Within transition-state theory on r2SCAN+rVV10 (no better than guessing on published processes), the initial uptake of Mo(C6H6)2 with no inhibitor on bare Mo(110) surface against a hydroxylated ZrO2(-111) surface of the monoclinic phase, with 4.5 bridging OH per nm² (precursor at 10 Pa) (remark: this method missed its lab check on sticking probabilities; first steps on ideal surfaces, not a film's selectivity; this approach missed its lab check on selectivity; uptake on Mo(110) may be too high; uptake on ZrO2 is rough) is found to have a log10 of the ratio of the uptake rate on Mo(110) to that on ZrO2 at 150 °C of 22.2, a log10 of the ratio of the uptake rate on Mo(110) to that on ZrO2 at 250 °C of 18.8 and a log10 of the ratio of the uptake rate on Mo(110) to that on ZrO2 at 350 °C of 16.4.